DFT results

Within PET-MAD-S 1.6 (machine-learned potential), ordered InAs0.8Sb0.2 (space group R3m, #160) is found to have a frequency of the lowest Γ-point optical mode (negative values denote imaginary frequencies) of 28.68 1/cm. ordered ReS0.5Se1.5 (space group P-3m1, #164) was studied in r2SCAN+rVV10, where its frequency of the lowest Γ-point optical mode (negative values denote imaginary frequencies) equals -246.1 1/cm. Within WC, Mg2Au2Al (space group C2/m, #12) is found to have a calculated energy gap of 0.00 eV. Within DFT (PBEsol), ScSi2TaO8 (space group I-4m2, #119) is found to have a directionally averaged hole effective mass (harmonic mean) of 2.494 m₀, a G_VRH of 110.0 GPa, an aggregate Young's modulus Y (VRH) of 284.7 GPa, an elastic tensor component C11 of 420.4 GPa and an elastic tensor component C12 of 79.07 GPa. Within DFT (PBEsol), ordered RuCuZn1.5Cd0.5 (space group Fmmm, #69) (+2% equibiaxial strain in (001)) is found to have a frequency of the lowest Γ-point optical mode (negative values denote imaginary frequencies) of 62.03 1/cm. Si (space group Ia-3, #206) (+3.6% [001]/[110] shear strain) was studied in MACE-MPA-0 (machine-learned potential), where its strain energy equals 3.911 meV/atom and its shear stress equals 1.867 GPa. Within MACE-MPA-0 (machine-learned potential), Nb5CN4 (space group P-6m2, #187) is found to have a formation energy of -0.88 eV/atom. Pt2Zn2Ge (space group P-3m1, #164) was studied in BLYP (remark: doubtful: it relaxed to a cell whose proportions differ from the given one's by over 8%), where its formation energy equals -0.40 eV/atom.